Simulation summary

| Formula | System | Theory | Remark | ν̃_harm [cm^-1] | Harmonic wavenumber after deuteration (H → D) [cm^-1] |
|---|---|---|---|---|---|
| (101)-oriented alpha-cristobalite SiO2 with 4.9 Q3 Si-OH surface sites per nm² | band of the Si-O stretch of OH bonded to Si (the higher in wavenumber of 2 such; one mode per cell) at the reacting site after the step O-H* + Hf(MeCp)2Me(OMe) → O-Hf(MeCp)Me(OMe)* + MeCpH, cell area 1.6 nm² | r2SCAN+rVV10 | such values missed their lab check in r2SCAN+rVV10; the product may have lower forms | 963 | 962 |